DFT results

Task: estimate the r²SCAN result for ZrRhPtAu in Pmmm.
Answer: shear modulus 98.4 GPa, Young's modulus E 256 GPa, transverse contraction ratio 0.30, calculated density 14.9 g/cm3, inverse volume compressibility 215 GPa and universal anisotropy index A^U 0.23

Q: What does r²SCAN give for Nb₂Pd₈Pt in C2/m?
A: The shear modulus is 78.4 GPa, the Young's modulus E is 209 GPa, the transverse contraction ratio is 0.33, the calculated density is 12.2 g/cm3, the inverse volume compressibility is 206 GPa and the universal anisotropy index A^U is 0.67.

Q: What does r²SCAN give for SrCrNiP₂ in I-4m2?
A: The shear modulus is 46.5 GPa, the Young's modulus E is 117 GPa, the transverse contraction ratio is 0.25, the calculated density is 4.87 g/cm3, the inverse volume compressibility is 77.1 GPa and the universal anisotropy index A^U is 0.60.

Task: estimate the r2SCAN+rVV10 result for AgGaTeS in Cc.
Answer: shear modulus 18.1 GPa, Young's modulus E 49.1 GPa, transverse contraction ratio 0.36, calculated density 5.53 g/cm3, inverse volume compressibility 57.9 GPa and universal anisotropy index A^U 1.0